DFT results

## low-density amorphous InGaZnO4 (5.53 g/cm³), O atom (neighbours Ga at 1.92 Å (which has 4 O), Zn at 1.97 Å (4 O), Zn at 2.04 Å (3 O), In at 2.17 Å (5 O); 3.02 Å from the defect) at an O vacancy with one H 2.6 Å away (charge 0; as H on metal; the missing O was bonded to 1 Ga and 3 Zn; the metals nearest to the vacant site are Ga at 2.0 Å, Zn at 2.3 Å, Zn at 2.6 Å, Zn at 2.8 Å and Zn at 3.3 Å)
LAK on r2SCAN geometries results
remark: a learned potential made the glass; the structure isn't a minimum in HSE06; it may ionize in a larger cell; this form is never the stable one in HSE06
site-projected s spin magnetisation (PAW sphere): 0.009 electrons
α minus β p-electron population in the atom's PAW sphere: 0.038 electrons